DFT results

When trigonal Cd<sub>4</sub>S<sub>2</sub>SeTe in P3m1 is calculated with HSE06+D3(BJ), the computed smallest direct gap is 0.826 eV. When rhombohedral Ni<sub>3</sub>Au<sub>2</sub>Ga<sub>2</sub> in R-3m is calculated with PET-OMat-S (machine-learned potential), the formation energy is -0.21 eV per atom.